baddeleyite-type hafnium dioxide, Y_{Hf}–Li_{i} pair, charge -1, spin 1/2, about C1 symmetry, nucleus: Hf with 7 O at 2.08 to 2.26 Å, 3.21 Å from the atom with the most spin
functional: DD-PBE0 on HSE06 geometries
remark: hardly checked against measurements for such a metal; this charge is never the stable one; the orbital term is left out, and may be large; the isotropic part lacks core polarization
¹⁷⁷Hf Fermi contact hyperfine interaction: -14.9 MHz
dipolar ¹⁷⁷Hf hyperfine coupling constant T (A∥ = a_iso + 2T): 5.77 MHz